Calculated properties

Calculations on the reaction [C5H7O2]* + Hf(NMe2)4 → NMe2* + [C5H7O2]Hf(NMe2)3* (Hf(NMe2)4 = tetrakis(dimethylamido)hafnium) at a full inhibitor layer of acetylacetone (enol) (bound by Hacac → C5H7O2* + ½ H2; 3.4 per nm²), less one molecule per cell, on bare TiN(100) (1.78 nm² cell, gas at 10 Pa) with transition-state theory on rev-vdW-DF2//r²SCAN+rVV10 (remark: not checked against measurements; other bonds change too; with estimated vibrations) yield a log10 of the reverse rate constant in s⁻¹ (250 °C) of 1.7.
With transition-state theory on optB88-vdW//r²SCAN+rVV10, we obtain for the reaction C4H9* + NH3 → C4H10 + NH2* at a full inhibitor layer of butanethiol (bound by BuSH → C4H9* + S* + ½ H2; 2.7 per nm²) on clean tungsten (110) surface (cell footprint 1.48 nm², gas pressure set to 10 Pa) (remark: r2SCAN+rVV10 missed its lab check on layers' densities and losses) a log10 of the reverse rate constant in s⁻¹ (250 °C) of -4.9, a Arrhenius activation energy of desorption of the gaseous product (250 °C) of 0.50 eV, a log10 of the rate constant of desorption of the gaseous product in s⁻¹ (250 °C) of 10.8 and a log10 of the reaction probability per collision (250 °C) of -8.1.
Calculations on the reaction HfI4 → HfI3* + I* at a full inhibitor layer of trimethoxy(propyl)silane (bound by Si(nPr)(OMe)3 → SiC6H15O3* + ½ H2; 1.9 per nm²) on clean ruthenium (0001) surface (cell footprint 1.57 nm², gas pressure set to 10 Pa) with transition-state theory on optB88-vdW//r²SCAN+rVV10 (remark: not checked against measurements; from a constrained structure, not a true saddle; other bonds change too; the inhibitors move aside, over an unknown barrier; the top may be a constrained point on the way into the layer; with estimated vibrations) yield a log10 of the reverse rate constant in s⁻¹ (250 °C) of -8.2.